Simulation summary

Calculations on the band of the Si-O stretch of O bonded to Mo and Si (mixed with the Mo-O stretch of O bonded to Mo and Si; one mode per cell) at the reacting site after the step O-Mo(NMe2)3* → O-MoH(NMe2)2* + MeN=CH2 (earlier: Mo(NMe2)4 binds at O-H and loses NMe2 as HNMe2) on hydroxylated (101) face of α-cristobalite SiO2 with 4.9 OH nm⁻² present as single silanols (cell area 1.6 nm²) with PBEsol (remark: such values missed their lab check in r2SCAN+rVV10; the product may have lower forms) yield a band position (harmonic approximation) of 1010 1/cm.